Simulation summary

Formula; Space group; System; Functional; Remark; Result
CoMo8; #139; -; PET-OMat-S (machine-learned potential); -; "VRH shear modulus G 80.24 GPa; modulus of elasticity (Hill average) 215.7 GPa; elastic stiffness coefficient c11 338.4 GPa; elastic stiffness coefficient c12 168.5 GPa; elastic stiffness coefficient c13 173.1 GPa; elastic stiffness coefficient c33 373.7 GPa"
Ag3CrTe4; #215; -; HSE; -; magnetic moment 0.2 μB/atom
Bi2OS2; #129; -1.5% (001) biaxial strain; HSE06+D3; -; mean atomic volume 21 Å^3/atom
TiHf2SiC4; #156; P3m1 ordered phase, 20% dissimilar pairs; GW (G₀W₀@HSE06); -; theoretical E_gap 1.4 eV
lacunar spinel GaTi4S8; -; -; GGA-PBEsol; -; mean atomic volume 18 Å^3/atom
FeCoAl2; P4/mmm; -; SCAN+rVV10; doubtful; magnetic moment 0.3 μB/atom
Mo3SnSe6Te2; #156; at 4.5 gigapascals; r2SCAN+rVV10; -; near-Fermi-level density of states (DOS, window half-width ≈ 0.4 eV) 0.550 states/eV per atom
ErCsS2; #194; -; HSE; not the ground state; magnetic moment 0.8 μB/atom